compound  symmetry  system  functional  remark  result  measured
GaSb  -  -  r2SCAN  -  hole mass (harmonic mean over directions) 0.055 m_e; melting point 1082 K  hole mass = 0.06 m_e (smallest effective mass), melting point = 710 °C
Ge2As2S2Te3  #8  -  r2SCAN  doubtful: the gap is so narrow that the bands may be inverted  hole mass (harmonic mean over directions) 0.196 m_e  -
AlBN2  #164  at 1.5 GPa  revPBE+D3(BJ)  -  hole mass (harmonic mean over directions) 2.319 m_e  -
Zn2SiO4  #122  +3.6% uniaxial strain along [001], other dimensions held  PBE  doubtful  hole mass (harmonic mean over directions) 4.164 m_e  -
InGaO3  #194  +1.6% biaxial strain in the (0001) plane, other dimensions held  LDA  -  hole mass (harmonic mean over directions) 1.542 m_e; energy relative to the unstrained cell 8.008 meV/atom; mean in-plane stress, positive in tension 6.884 GPa  -
NaLiS2  #194  +2.25% biaxial strain in the (0001) plane  PBE  -  hole mass (harmonic mean over directions) 0.809 m_e; energy relative to the unstrained cell 3.862 meV/atom; mean in-plane stress, positive in tension 1.531 GPa  -
SnGe2Si3N8  #6  at 10 GPa  PBEsol  doubtful  hole mass (harmonic mean over directions) 1.971 m_e  -
ScSnSe2I  #119  -  LDA  -  hole mass (harmonic mean over directions) 0.183 m_e; shear modulus (Hill average) 12.55 GPa; Young's modulus (Hill average) 34.43 GPa; elastic constant C11 54.83 GPa; elastic constant C12 42.59 GPa  -
ScBi2AlO6  R3  -  PBEsol  doubtful  hole mass (harmonic mean over directions) 1.882 m_e  -
Cd2SSe  R3m  +1.5% biaxial strain in the (0001) plane  WC  -  hole mass (harmonic mean over directions) 0.184 m_e  -
CdZnSi2O6  #146  +4.5% biaxial strain in the (0001) plane, other dimensions held  PBEsol  doubtful  hole mass (harmonic mean over directions) 2.620 m_e  -
AgAlO2  R3m  at 3 GPa  LDA  -  hole mass (harmonic mean over directions) 1.121 m_e  -
SnGeSiO6  #3  -  mBJ  doubtful  hole mass (harmonic mean over directions) 4.164 m_e  -
Cs3AlO3  #14  +4.5% shear strain between [100] and [010]  PBEsol  doubtful  hole mass (harmonic mean over directions) 5.385 m_e  -
NaLiNb2O6  R3  -2% biaxial strain in the (0001) plane  PBE  -  hole mass (harmonic mean over directions) 2.318 m_e  -
La2GeCl2  R-3m  -  LDA (VWN)  -  hole mass (harmonic mean over directions) 0.811 m_e  -
GaTe  -  sheet  PW91  doubtful  hole mass (harmonic mean over directions) 2.219 m_e  -
Sr2TiSnO6  I4/m  +0.5% biaxial strain in the (001) plane  PBEsol  doubtful  hole mass (harmonic mean over directions) 1.721 m_e  -
Na4HgP2  #166  -  PBEsol  -  hole mass (harmonic mean over directions) 0.729 m_e  -
HfSiO4  #119  -  mBJ  -  hole mass (harmonic mean over directions) 3.284 m_e  -
Sn3SiC4  #215  -  GLLB-SC  -  hole mass (harmonic mean over directions) 0.563 m_e  -
HfSi4C5  #160  -  PBEsol  -  hole mass (harmonic mean over directions) 0.717 m_e  -
cubic BaCl2  -  -  r2SCAN  -  hole mass (harmonic mean over directions) 1.266 m_e  -
NaNbO2S  P4/mmm  at 20 GPa  SCAN  -  hole mass (harmonic mean over directions) 0.221 m_e  -
Mg4ZnO5  #166  -  r2SCAN  -  hole mass (harmonic mean over directions) 1.223 m_e  -
Pb2ZrTiO6  #225  -  WC  -  hole mass (harmonic mean over directions) 0.449 m_e  -
MoCr2Si6  #21  -  PBE  doubtful: the gap is so narrow that the bands may be inverted  hole mass (harmonic mean over directions) 0.750 m_e  -
Cd3ZnSe4  #4  -  r2SCAN+D4  -  hole mass (harmonic mean over directions) 0.279 m_e  -
ScLuO3  #167  -  PBEsol  -  hole mass (harmonic mean over directions) 0.813 m_e  -
GeF2  #19  -1.5% biaxial strain in the (100) plane  LDA  -  hole mass (harmonic mean over directions) 2.754 m_e; energy relative to the unstrained cell 0.909 meV/atom; mean in-plane stress, positive in tension -0.662 GPa  -
GaB3N2P2  Pmm2  at 8 GPa  rVV10  doubtful  hole mass (harmonic mean over directions) 0.288 m_e  -
CsCu2Cl3  #63  +0.8% biaxial strain in the (001) plane  PBEsol  -  hole mass (harmonic mean over directions) 3.133 m_e; energy relative to the unstrained cell -0.029 meV/atom; mean in-plane stress, positive in tension 0.126 GPa  -